Compound & Space group & Theory & Electric field gradient Vzz at Lu [×10²¹ V/m²] & Quadrupole asymmetry parameter for lutetium & Unsigned quadrupole coupling constant (QCC) of Lu [MHz] & Lu NQR frequency ν_NQR (highest line) [MHz] & Electric field gradient Vzz at Se [×10²¹ V/m²] & Quadrupole asymmetry parameter for selenium \\
\hline
Lu(SeO3)F & P21/m & DFT (r2SCAN) & 2.68 & 0.51 & 226 & 47.1 & -35.4 & 0.16 \\